Relaxed structures from a DFT study of the aqueous cleavage of the Si-C bond of Si(OH)2F-CH2SiH3 (a cluster model of SiC or SiCO) by water (helped by NH3); 3 further explicit waters

They can include metastable forms and fragments. Learned potentials proposed many of the starting structures.

The reactants' complex (1 C, 1 F, 18 H, 1 N, 6 O and 2 Si atoms, singlet), relaxed in B3LYP-D4 in a continuum of water:
29
pbc="F F F"
O -0.028 0.609 0.361
Si 1.173 -0.409 0.115
O 0.91 -1.481 -1.109
F 1.324 -1.339 1.467
C 2.836 0.359 -0.16
Si 2.992 1.536 -1.607
O 0.389 3.122 1.148
N -1.793 -0.127 2.244
O -2.133 0.632 -1.227
O -2.391 -2.71 1.23
O -1.775 -2.032 -1.366
H -1.076 0.225 1.532
H -0.022 -1.769 -1.26
H 3.582 -0.445 -0.291
H 3.118 0.911 0.754
H 2.097 2.712 -1.44
H 2.636 0.868 -2.887
H 4.385 2.043 -1.732
H 0.938 3.523 0.459
H 0.255 2.181 0.841
H -1.387 -0.13 3.185
H -2.622 0.476 2.243
H -2.065 -1.099 1.972
H -1.93 1.119 -2.04
H -1.303 0.691 -0.664
H -2.182 -2.551 0.278
H -1.734 -3.359 1.525
H -2.033 -1.074 -1.439
H -2.16 -2.481 -2.133

The products' complex (1 C, 1 F, 18 H, 1 N, 6 O and 2 Si atoms, singlet), relaxed in B3LYP-D4 in a continuum of water:
29
pbc="F F F"
O -1.08 0.046 0.495
Si -1.74 0.305 -0.922
O -3.366 0.58 -0.902
F -1.102 1.663 -1.567
C 2.253 0.053 -1.949
Si 2.713 1.141 -0.503
O 0.075 -2.939 -1.496
N -0.052 1.864 2.095
O -1.545 -0.86 -2.042
O -2.654 -0.769 2.538
O 0.59 -1.956 0.98
H 1.478 -1.576 1.059
H -3.695 1.272 -0.31
H 2.328 0.611 -2.895
H 1.222 -0.317 -1.846
H 4.115 1.625 -0.619
H 2.597 0.4 0.783
H 1.826 2.331 -0.413
H -0.42 -3.767 -1.399
H 0.339 -2.684 -0.574
H 0.245 2.702 1.583
H -0.75 2.133 2.796
H 0.762 1.466 2.575
H -0.474 1.136 1.41
H -0.953 -1.637 -1.849
H -3.52 -0.36 2.396
H -2.106 -0.471 1.764
H 2.925 -0.819 -2.005
H -0.013 -1.174 0.816

An intermediate (1 C, 1 F, 18 H, 1 N, 6 O and 2 Si atoms, singlet), relaxed in B3LYP-D4 in a continuum of water:
29
pbc="F F F"
O 2.712 0.733 -0.946
Si 1.588 -0.461 -0.546
O 0.885 -0.517 1.003
F 2.908 -1.468 0.081
C 1.144 -1.778 -1.818
Si 0.052 -3.143 -1.166
O 0.313 1.774 2.421
N -2.267 0.195 -0.012
O 0.252 0.65 -0.992
O -2.351 1.289 2.595
O 0.318 3.171 0.017
H 3.624 0.445 -0.794
H 1.391 -1.083 1.603
H 2.066 -2.258 -2.188
H 0.628 -1.334 -2.686
H -0.217 -4.174 -2.206
H -1.27 -2.626 -0.717
H 0.674 -3.837 -0.007
H 0.324 2.424 1.681
H 0.542 0.93 1.962
H -2.358 0.613 0.945
H -2.963 0.615 -0.636
H -2.438 -0.814 0.038
H -1.294 0.364 -0.396
H 0.203 0.803 -1.946
H -1.386 1.53 2.615
H -2.825 2.131 2.671
H 0.293 2.265 -0.394
H -0.547 3.56 -0.181
